At the a mean-field microkinetic model on RPBE//rev-vdW-DF2 (worse than guessing on published processes) level, the thermal ALD process for Mo$_{3}$Si with MoF$_{6}$ as the first precursor and SiH$_{3}$Cl as the second reactant on Si-terminated Mo$_{3}$Si(110) (doses: 10 Pa for 2 s then 100 Pa for 10 s, with 5 s purges) (remark: this model missed its lab check; some by-products' volatility is assumed; saturation is unsure, as dense layers rebuild the surface; no growth of Mo3Si; that may be false, as this functional puts deposition too far uphill) shows a net Mo growth per cycle (100 °C) of 0.025 atoms/nm² and a net Si growth per cycle (100 °C) of 0.049 atoms/nm².
According to r²SCAN, Be at an interstitial site in bixbyite In$_{2}$O$_{3}$ (in the lowest-lying minimum on its diffusion path) (remark: a rival form or path lies close; not checked against measurements) has a relaxation volume (charge +2, Fermi level at the valence band top) of 11.6 Å³ and a relaxation volume (charge +2, Fermi level at the conduction band bottom) of 22.4 Å³.